Computed values

compound & symmetry & case & method & remark & result \\
\hline
V$_{3}$Pt & Pm$\bar{3}$m, no. 221 & - & PBEsol & - & N(E) within ~0.2 eV of E$_{F}$ 1.539 states/eV per atom; ⟨v$_{F}$⟩ 2.776 10⁵ m/s \\
Mn3CoRuGe3 & P6322, hexagonal & - & MACE-MPA-0 (machine-learned potential) & - & bulk modulus B$_{0}$ 140 GPa \\
Zr$_{3}$Pd$_{2}$NiAl$_{3}$ & P$\bar{6}$2m, no. 189 & -1% [11$\bar{2}$0] uniaxial strain & PBEsol & - & N(E) within ~0.2 eV of E$_{F}$ 0.491 states/eV per atom; strain-induced change in total energy 0.869 meV per atom; uniaxial tensile stress (negative in compression) -1.188 GPa \\
Ta2WGe2 & P4/mbm & +3% biaxial strain in the (001) plane, other dimensions held & HSE06 & - & N(E) within ~0.2 eV of E$_{F}$ 0.435 states/eV per atom \\
Ga$_{2}$BN$_{2}$Sb & P3m1, no. 156 & - & rev-vdW-DF2 & - & N(E) within ~0.4 eV of E$_{F}$ 0.116 states/eV per atom \\
ZrSeTe & I2$_{1}$2$_{1}$2$_{1}$, no. 24 & +1% [010] uniaxial strain & r²SCAN & - & absorption edge at α = 10 μm⁻¹ 1.930 eV; reflectance at 589 nm 29.94 %; optical constant n at 589 nm 3.336; imaginary part of the refractive index at 589 nm 0.495; optical constant n at 193 nm 1.543; imaginary part of the refractive index at 193 nm 1.149 \\
Mo$_{3}$Pt$_{2}$NiSi$_{3}$ & P3m1, no. 156 & - & PBEsol & without LO-TO splitting & highest phonon wavenumber at q = 0 (without LO–TO splitting) 358 cm^-1 \\
C$_{6}$H$_{4}$N$_{2}$O & P2$_{1}$/c, no. 14 & under an applied pressure of 0.5 GPa & r²SCAN+D3(BJ) & - & calculated direct band gap 2.699 eV \\
RbKZnTe & F-43m & - & PET-MAD-S 1.6 (machine-learned potential) & - & longitudinal acoustic velocity (polycrystalline average) 2.766 km s⁻¹; S-wave velocity of the polycrystalline material 1.543 km s⁻¹; elastic Debye temperature θ$_{D}$ 152.9 K \\
K2PbAs2 & Ibam & - & mBJ & - & m$_{e}$* 1.47 m₀ \\
Zr$_{8}$NiPtGa$_{2}$ & P422, no. 89 & - & PBEsol & - & mean atomic volume 19.3 Å³ per atom \\
InGeP & P3m1, no. 156 & - & PBEsol & - & bulk modulus B$_{0}$ 65 GPa \\
HfCo$_{8}$ & I4/mmm, no. 139 & without spin polarization & PBEsol & - & N(E) within ~0.4 eV of E$_{F}$ 2.128 states/eV per atom; ΔE vs. the FM-initialized calculation 124.8 meV per Co atom \\
Ti$_{3}$NbCu$_{2}$ & P4/mmm, no. 123 & (100) in-plane biaxial strain of +1.2% & vdW-DF-C09 & - & N(E) within ~0.2 eV of E$_{F}$ 1.448 states/eV per atom \\
MnFe$_{4}$Co$_{2}$Pt & I4/mmm, no. 139 & at the lattice parameters of MnFe$_{4}$Co$_{2}$Ni & rVV10 & - & total magnetic moment per atom 2.11 μB per atom \\
Na$_{3}$MoO$_{4}$ & I$\bar{4}$2m, no. 121 & - & TM & doubtful & hole effective mass m$_{h}$* harmonically averaged over directions 4.219 m₀ \\
BaSr$_{2}$MgTe$_{4}$ & P2/m, no. 10 & - & r²SCAN & - & lowest zone-center optical phonon frequency (negative if imaginary) 34.76 cm^-1 \\
CIAs & Pmmn, no. 59 & - & TASK & - & m$_{e}$* 1.07 m₀ \\
Ga$_{3}$AlPAs$_{3}$ & Pmm2, no. 25 & ε = +3% along [100], all other strain components zero & HSE06 & - & calculated energy gap 1.66 eV \\
ZrPt2 & Immm & - & HSE06 & - & N(E) within ~0.2 eV of E$_{F}$ 0.408 states/eV per atom; ⟨v$_{F}$⟩ 4.874 10⁵ m/s \\
Ga$_{4}$Al$_{3}$P$_{2}$As$_{5}$ & Imm2, no. 44 & - & GFN1-xTB (tight binding) & - & mean atomic volume 22.6 Å³ per atom \\
AlSe$_{2}$ & Pa$\bar{3}$, no. 205 & - & PBEsol+D3(BJ) & doubtful: it includes the strain energy of another functional's geometry & formation energy per atom -0.53 eV/atom \\
Hf$_{4}$Nb$_{4}$Mo & I4/mmm, no. 139 & -1.2% [100] uniaxial strain & r²SCAN & - & N(E) within ~0.2 eV of E$_{F}$ 1.408 states/eV per atom; strain-induced change in total energy 1.355 meV per atom; uniaxial tensile stress (negative in compression) -1.725 GPa \\
WPt$_{6}$Zn & P4/mmm, no. 123 & - & SevenNet-0 (machine-learned potential) & - & shear modulus (VRH average) 50.01 GPa; VRH-averaged elastic modulus E 139.1 GPa; C11 257.6 GPa; C12 191.1 GPa; C13 193.8 GPa; C33 242.9 GPa \\